Calculated properties

| Compound | Space group | Case | Theory | Remark | Result |
|---|---|---|---|---|---|
| Cl on O's site in amorphous Ga-Zn oxide (Ga:Zn = 1:5) | - | at an O site originally bonded to Ga at 1.82 Å, Zn at 1.94 Å, Zn at 2.07 Å, Zn at 2.11 Å, Fermi level at the conduction band minimum, against ½Cl2 and ½O2 | DFT (r2SCAN) | a learned potential made the glass; not checked against measurements; one site in one model | E_form, charge state +1 1.97 eV |
| amorphous MgSiO3 | - | reaction Si-O + H2O → Si-OH + H-O of one molecule with one Si-O bond, at one 1.6 Å bond picked for a low transition state, with the attacked Si bonded to 4 O, and the leaving O to 1 Si and 3 Mg at angles of 116°, 118° and 139° to the bond, with the molecule beside it, before it reacts | r2SCAN+rVV10 | a learned potential made the glass; other bonds change too | distance of the departing oxygen atom from the attacked silicon atom 1.61 Å; r(Si_attacked–O_molecule) 2.85 Å; separation of the migrating hydrogen from the molecule-derived oxygen 1.01 Å; distance between the leaving-group oxygen and the transferring hydrogen 2.67 Å |
| a-In–Ga–Zn–O with cation ratio In:Ga:Zn = 1:3:6 | - | Ga atom (with a share of the trapped electrons; neighbours O at 1.90, 1.92 and 1.92 Å; nearest metal Zn at 2.45 Å; 1.6 Å from the defect) at an O vacancy (charge 0; the missing O was bonded to 1 Ga and 2 Zn; nearest metals Zn at 1.6 Å, Ga at 1.6 Å, Zn at 2.2 Å, Zn at 2.6 Å and Ga at 3.3 Å) | r2SCAN ΔSCF | not checked against measurements; a learned potential made the glass | Ga 2p chemical shift in binding energy, referenced to the average of all Ga sites in the defect-free film -0.45 eV |
| Ti in fcc Cu (at the Σ7 (321)[-111] STGB) | - | substituting for Cu, 1.05 solute atoms per nm² | LAK + Landauer transport | the same calculation in r2SCAN missed its lab check on pure metals' clean boundaries; may not be converged | impurity-induced excess boundary resistance (resistance × area) 0.123 fΩ m²; Sharvin-corrected specific resistance 0.286 fΩ m²; mean electron reflection probability 24.6 %; area-normalized Landauer conductance 0.8607 ×10¹⁵ S/m² |
| am-SiO2 with a surface OH concentration of 4.1 per nm² | - | surface O atom (bonded to H and Si, and to Ga of the adsorbate; donating an H bond to O; 0.1 Å below the adsorbate-free surface's top heavy atom) beside intact adsorbed GaCl3, coverage 0.69 per nm² | PBEsol ΔSCF on r2SCAN+rVV10 geometries | its lab check passed, but had no case like this; one small patch, and a learned potential made the glass; the surface is metastable, as it has a lower form | BE(O 1s) relative to E_vac of the surface prior to adsorption (single-line experimental calibration) 538.94 eV; O 1s relative binding energy (substrate line set to zero) 0.78 eV |
| aluminum nitride | - | manganese-for-aluminum substitution, charge -1, 5 unpaired electrons, no free-carrier scattering, 1e20 defects/cm³, 300 K, relaxation-time approximation | r2SCAN + T-matrix and Boltzmann transport | this method missed its lab check on dopants that give free carriers; the defect's scattering is probably a little low; leaves out scattering by the defect's spin or reorientation | frequency below which phonons carry 50% of the heat 3.3 THz; phonon mean free path (MFP) at which cumulative κ reaches 50% of the total 560 nm |
| (0001) surface of GaN with three chlorine atoms for every four outermost gallium atoms | - | surface Cl atom (bonded to Ga; level with the surface's top heavy atom; one of 3 alike) | r2SCAN on r2SCAN+rVV10 geometries | the slab has an unscreened polarization field | initial-state Bader charge of Cl (no core hole) -0.60 e; final-state partial charge on Cl from Bader analysis, including the charge of the core hole 0.08 e |
| glassy Ga2O3 | - | O atom (bonded to 3 Ga; 2.91 Å from the defect) at an O vacancy (charge +2; the missing O was bonded to 3 Ga; nearest metals Ga at 1.8 Å, Ga at 2.2 Å, Ga at 2.4 Å, Ga at 2.4 Å and Ga at 3.2 Å) | DFT (r2SCAN) | such values missed their lab check; a learned potential made the glass; includes a lasting rearrangement of the glass | NQCC C_Q for ¹⁷O 5.49 MHz; asymmetry ηQ of the quadrupole coupling tensor 0.14 |
| single iridium atom on the (110) face of tungsten | - | unreacted with the surface | RPBE | the same calculation in r2SCAN+rVV10 missed its lab check | binding energy relative to the free atom (positive = bound) 7.00 eV |
| monoclinic zirconium dioxide | P21/c | zirconium self-interstitial, charge -1, spin 1/2, about C1 symmetry, nucleus: Zr with 7 O at 2.04 to 2.34 Å, 4.19 Å from the atom with the most spin | hybrid DFT (HSE06) | not checked against measurements | quadrupole interaction constant eQV_zz/h for zirconium-91 -21.9 MHz; asymmetry of the EFG tensor 0.26 |
| anatase polymorph of TiO2 with 2 O-site vacancies and substitution of 2 Ti by Zn per 8 formula units | - | lowest arrangement found, stress-free, space group P21, the ideal anatase cell's axes a ≤ b | PBEsol on r2SCAN+rVV10 geometries | not checked against measurements; the anatase cell is probably only metastable; the anatase cell is partly reconstructed | average Born effective charge of O along the a axis -2.60 e; bb component of the Born effective charge tensor averaged over O sites -2.56 e; mean Born effective charge Z*cc of O -2.65 e |
| non-crystalline In-Ga oxide of metal composition In:Ga = 1:5 | - | O atom (bonded to 3 Ga at 1.78 to 1.99 Å), defect-free, quenched sample 2 | DFT (r2SCAN) | such values missed their lab check; a learned potential made the glass | NQCC C_Q for ¹⁷O 5.87 MHz; asymmetry ηQ of the quadrupole coupling tensor 0.38 |